orthorhombic CaGeO₃ perovskite
functional: r²SCAN
mass density: 5.15 g cm⁻³
energy above the convex hull of competing phases: 65 meV atom⁻¹
cohesive energy per atom: 5.37 eV/atom
lab value: density 5.17 g/cm³ (perovskite)

CuGa₃NaZn (space group C2/m)
functional: r²SCAN
mass density: 5.62 g cm⁻³
energy above the convex hull of competing phases: 29 meV atom⁻¹
cohesive energy per atom: 2.64 eV/atom
electronic density of states at the Fermi level N(E_F): 0.13 per eV per atom

Ge₂V (space group P6₂22)
functional: r²SCAN
mass density: 7.51 g cm⁻³
energy above the convex hull of competing phases: 94 meV atom⁻¹
cohesive energy per atom: 4.26 eV/atom
electronic density of states at the Fermi level N(E_F): 0.38 per eV per atom

Ba₈O₂₄Ta₇ (space group P3m1)
functional: r²SCAN
mass density: 8.10 g cm⁻³
energy above the convex hull of competing phases: 46 meV atom⁻¹
cohesive energy per atom: 6.81 eV/atom
electronic density of states at the Fermi level N(E_F): 0.12 per eV per atom

Ag₄GaMg₃ (space group R3̄m)
functional: r²SCAN
mass density: 6.82 g cm⁻³
energy above the convex hull of competing phases: 8 meV atom⁻¹
cohesive energy per atom: 2.59 eV/atom
electronic density of states at the Fermi level N(E_F): 0.24 per eV per atom

Cu3Si (space group P63/mmc)
functional: r²SCAN
mass density: 7.80 g cm⁻³
energy above the convex hull of competing phases: 24 meV atom⁻¹
cohesive energy per atom: 4.14 eV/atom
electronic density of states at the Fermi level N(E_F): 0.25 per eV per atom

Ti2V2C3 (space group C2/m)
functional: r²SCAN
mass density: 5.14 g cm⁻³
energy above the convex hull of competing phases: -8 meV atom⁻¹
cohesive energy per atom: 6.74 eV/atom
electronic density of states at the Fermi level N(E_F): 0.38 per eV per atom

zeta-C₃Nb₄
functional: r²SCAN
mass density: 7.74 g cm⁻³
cohesive energy per atom: 7.59 eV/atom
electronic density of states at the Fermi level N(E_F): 0.257 per eV per atom

Mo₁₇N₃₆Ni (space group R3m)
functional: r2SCANh
mass density: 7.23 g cm⁻³
energy above the convex hull of competing phases: 119 meV atom⁻¹

Bi₃S₆Sc (space group R3̄)
functional: r2SCAN+rVV10
mass density: 5.51 g cm⁻³
energy above the convex hull of competing phases: 61 meV atom⁻¹
cohesive energy per atom: 3.84 eV/atom

Ni₁₁O₁₃Zn₂ (space group Immm)
functional: r2SCAN+U
mass density: 6.81 g cm⁻³
energy above the convex hull of competing phases: 18 meV atom⁻¹

Ga₄Mg₂Nd (space group Immm)
functional: r²SCAN
mass density: 5.29 g cm⁻³
energy above the convex hull of competing phases: 5 meV atom⁻¹
electronic density of states at the Fermi level N(E_F): 0.35 per eV per atom

Sm2Pt2O7 (space group Fd-3m)
functional: r²SCAN
mass density: 9.65 g cm⁻³
energy above the convex hull of competing phases: -100 meV atom⁻¹

stannite Ag₂CdS₄Sn
functional: r²SCAN
mass density: 4.86 g cm⁻³
energy above the convex hull of competing phases: 8 meV atom⁻¹
cohesive energy per atom: 3.19 eV/atom
lab value: Ag2CdS4Sn (orthorhombic, Cmc21): density 4.9521 g/cm³ (X-ray density)

AlCl3 (space group Cmcm)
functional: r²SCAN
mass density: 2.32 g cm⁻³
energy above the convex hull of competing phases: 160 meV atom⁻¹
cohesive energy per atom: 3.49 eV/atom
lab value: AlCl3 (C2/m): density 2.44 g/cm³ (288 to 298 K), cohesive energy 3.59 eV per atom (heats of formation)

Bi2(SeO3)3 (space group P21/c)
functional: r²SCAN
mass density: 6.07 g cm⁻³
energy above the convex hull of competing phases: -50 meV atom⁻¹
cohesive energy per atom: 3.75 eV/atom

Pb3TiO6 (space group Cmc21)
functional: r2SCAN+rVV10
mass density: 8.36 g cm⁻³
energy above the convex hull of competing phases: 113 meV atom⁻¹
cohesive energy per atom: 4.90 eV/atom

kesterite Cu2ZnGeS4 (space group I-4)
functional: r²SCAN
mass density: 4.41 g cm⁻³
energy above the convex hull of competing phases: -6 meV atom⁻¹
cohesive energy per atom: 3.69 eV/atom
lab value: Cu2ZnGeS4 (orthorhombic, Pmn21): density 4.35 g/cm³

V₂Zr (space group P6₃/mmc)
functional: r²SCAN
mass density: 6.28 g cm⁻³
energy above the convex hull of competing phases: 47 meV atom⁻¹
cohesive energy per atom: 4.94 eV/atom
electronic density of states at the Fermi level N(E_F): 1.13 per eV per atom
lab value: V2Zr (Fd-3m): density 6.4 g/cm³

O₁₀SnTi₄ (space group P4₂/mnm)
functional: r2SCAN+rVV10
mass density: 4.88 g cm⁻³
energy above the convex hull of competing phases: 25 meV atom⁻¹
cohesive energy per atom: 6.51 eV/atom

Ag₃Hf₂₀Sn₁₂V (space group P3̄1m)
functional: r²SCAN
mass density: 11.88 g cm⁻³
energy above the convex hull of competing phases: 54 meV atom⁻¹
cohesive energy per atom: 5.35 eV/atom
electronic density of states at the Fermi level N(E_F): 0.64 per eV per atom

Cl₃La₄Te₂ (space group P3̄m1)
functional: r2SCAN+rVV10
mass density: 5.59 g cm⁻³
energy above the convex hull of competing phases: 81 meV atom⁻¹
cohesive energy per atom: 4.90 eV/atom
electronic density of states at the Fermi level N(E_F): 0.67 per eV per atom

LiNi₂S₂ (space group P3̄m1)
functional: r²SCAN
mass density: 4.42 g cm⁻³
energy above the convex hull of competing phases: 90 meV atom⁻¹
cohesive energy per atom: 4.04 eV/atom
electronic density of states at the Fermi level N(E_F): 0.72 per eV per atom

Ta3Si (space group P42/n)
functional: r²SCAN
mass density: 14.12 g cm⁻³
energy above the convex hull of competing phases: -22 meV atom⁻¹
cohesive energy per atom: 7.62 eV/atom
electronic density of states at the Fermi level N(E_F): 0.49 per eV per atom
lab value: density 14.11 g/cm³ (PTi3 type)

Zn16AsSe15 (space group Cm)
functional: r2SCANh
mass density: 5.26 g cm⁻³

Ti15VSi16 (space group Cm)
functional: r²SCAN
mass density: 4.32 g cm⁻³
energy above the convex hull of competing phases: 16 meV atom⁻¹
cohesive energy per atom: 5.44 eV/atom
electronic density of states at the Fermi level N(E_F): 0.30 per eV per atom

Co₇Fe₉ (space group Pm3̄m)
functional: r2SCAN+rVV10
mass density: 8.44 g cm⁻³
energy above the convex hull of competing phases: -4 meV atom⁻¹
cohesive energy per atom: 5.15 eV/atom
electronic density of states at the Fermi level N(E_F): 0.22 per eV per atom

InMo₆RbSe₆ (space group P6̄)
functional: r²SCAN
mass density: 6.25 g cm⁻³
energy above the convex hull of competing phases: 3 meV atom⁻¹
cohesive energy per atom: 4.41 eV/atom

Ni₃Sn₄ (space group C2/m)
functional: r²SCAN
mass density: 8.71 g cm⁻³
energy above the convex hull of competing phases: 7 meV atom⁻¹
cohesive energy per atom: 4.03 eV/atom
electronic density of states at the Fermi level N(E_F): 0.39 per eV per atom
lab value: density 8.65 g/cm³ (298 K)

Co₇Ni₃ (space group Amm2)
functional: r²SCAN
mass density: 9.22 g cm⁻³
energy above the convex hull of competing phases: 10 meV atom⁻¹
cohesive energy per atom: 4.72 eV/atom
electronic density of states at the Fermi level N(E_F): 0.67 per eV per atom

Ga₄Ge₄La₃ (space group P2/m)
functional: r2SCAN+rVV10
mass density: 6.43 g cm⁻³
energy above the convex hull of competing phases: 13 meV atom⁻¹
cohesive energy per atom: 4.44 eV/atom
electronic density of states at the Fermi level N(E_F): 0.14 per eV per atom

O₃VY (space group Pnma)
functional: r2SCAN+rVV10
mass density: 5.60 g cm⁻³
energy above the convex hull of competing phases: -53 meV atom⁻¹
cohesive energy per atom: 6.93 eV/atom